DFT results

compound & space group & system & theory & remark & ΔE$_{f}$ [eV] \\
\hline
rock-salt MgS & Fm-3m & neutral S interstitial, 32-atom cell, Mg-rich & SCAN & doubtful: the cell, or its vacuum, may be too small for this result & 6.13 \\
tripotassium phosphide & P6$_{3}$/mmc & neutral point defect Vac$_{P}$, K-rich limit, 24-atom supercell & SCAN & doubtful: it includes the strain energy of another functional's geometry & 1.73 \\
TaTi$_{3}$Si$_{3}$Ge & Pmm2 & neutral point defect Si$_{Ti}$ (site 3 of 3), vs. pure elements, 32 atoms/cell & PET-OMat-S (machine-learned potential) & - & 1.55 \\
PtPdSi2 & P21/m & neutral Pd vacancy, 32-atom cell, from the pure elements & PBE & doubtful: it includes the strain energy of another functional's geometry & 1.43 \\
IrCuAl$_{4}$ & I422 & neutral point defect Cu$_{Ir}$, vs. pure elements, 24 atoms/cell & r2SCAN & - & 1.81 \\
ScAlPAs & Pmn2$_{1}$ & neutral point defect As$_{Al}$, vs. pure elements, 32 atoms/cell & PET-OMAD-S (machine-learned potential) & - & 1.40 \\
HfSn$_{3}$O$_{8}$ & C2/m & neutral point defect Vac$_{Sn}$ (site 1 of 2), vs. pure elements, 36 atoms/cell & PBE & doubtful: it includes the strain energy of another functional's geometry & 11.34 \\
TiZr2N3 & P-3m1 & neutral N vacancy (next to 6 Zr), 24-atom cell, from the pure elements & MACE-MPA-0 (machine-learned potential) & - & 3.09 \\
Mo$_{6}$PtAl & Pm-3 & neutral point defect Vac$_{Mo}$, vs. pure elements, 32 atoms/cell & PET-OMat-S (machine-learned potential) & - & 3.01 \\
Ge$_{3}$Si$_{5}$ & Cm & neutral point defect Vac$_{Si}$ (site 2 of 5), Ge-rich limit, 32-atom supercell & PBEsol & - & 3.38 \\
InGa$_{3}$Sb$_{4}$ & P-43m & neutral point defect Ga$_{Sb}$, vs. pure elements, 32 atoms/cell & PBE+D3(BJ) & doubtful: it includes the strain energy of another functional's geometry & 0.82 \\
Mo$_{4}$S$_{5}$SeTe$_{2}$ & P3m1 & neutral point defect Te$_{i}$, vs. pure elements, 36 atoms/cell & PET-OMat-S (machine-learned potential) & doubtful: it includes the strain energy of another functional's geometry & 2.91 \\
Ga4AlAs5 & Cm & neutral Ga vacancy (site 3 of 4), 30-atom cell, from the pure elements & PBEsol & doubtful: it includes the strain energy of another functional's geometry & 3.70 \\
SnSi$_{4}$C$_{5}$ & R3m & neutral point defect Sn$_{Si}$ (site 4 of 4), vs. pure elements, 40 atoms/cell & r2SCAN & doubtful: it includes the strain energy of another functional's geometry & 2.78 \\
Mg$_{4}$Se$_{3}$Te & Cm & neutral point defect Vac$_{Mg}$ (site 2 of 4), vs. pure elements, 32 atoms/cell & MACE-MPA-0 (machine-learned potential) & - & 2.97 \\
disodium selenite & P321 & neutral point defect Vac$_{Na}$ (site 2 of 3), vs. pure elements, 36 atoms/cell & PBEsol & - & 4.07 \\
Ge$_{6}$S$_{3}$Se$_{2}$Te & P3m1 & neutral point defect O$_{i}$, vs. pure elements, 36 atoms/cell & MACE-MPA-0 (machine-learned potential) & - & -1.90 \\
HfSnO$_{4}$ & Cmmm & neutral point defect Vac$_{Sn}$, vs. pure elements, 24 atoms/cell & MACE-MPA-0 (machine-learned potential) & - & 11.31 \\
SnSi$_{7}$C$_{6}$Ge$_{2}$ & Pm & neutral point defect Sn$_{Si}$ (site 7 of 7), vs. pure elements, 32 atoms/cell & r2SCAN & - & 2.43 \\
ZrTa$_{2}$Nb$_{3}$N$_{6}$ & Cm & neutral point defect Zr$_{Ta}$ (site 1 of 2), vs. pure elements, 36 atoms/cell & AM05 & doubtful: it includes the strain energy of another functional's geometry & -1.06 \\
W$_{2}$MoC$_{3}$ & P-6m2 & neutral point defect W$_{Mo}$, vs. pure elements, 24 atoms/cell & PET-OMAD-S (machine-learned potential) & - & -0.04 \\
YFe$_{4}$Al$_{8}$ & I4/mmm & neutral point defect Vac$_{Al}$ (14-fold site), vs. pure elements, 26 atoms/cell & MACE-MPA-0 (machine-learned potential) & - & 1.97 \\
Ti$_{2}$AlN & Cmcm & neutral point defect Vac$_{Al}$, biaxial ε$_{∥}$ = -0.5%, (10-10) plane in the ordered lattice's basis, cell size 32 atoms, μ$_{i}$ at pure-element values & PET-OMAD-S (machine-learned potential) & - & 2.77 \\
Cr3Si-type trimolybdenum silicide & - & neutral point defect Vac$_{Mo}$, Si-rich limit, 32-atom supercell & LDA & doubtful: it includes the strain energy of another functional's geometry & 2.42 \\